{"compound": "lone Ag adatom on 3% biaxially compressed Cu(100)", "method": "DFT-PBEsol", "remark": "not checked against measurements", "hopping diffusion barrier in the easiest direction [eV]": 0.396}
{"compound": "adsorbed Pb monomer on Si(100)-(2×1) with one H at each end of every surface dimer", "method": "r2SCAN+rVV10", "remark": "this method missed its lab check on barriers; assumes that the spin changes freely along the path", "hopping diffusion barrier in the easiest direction [eV]": 1.467}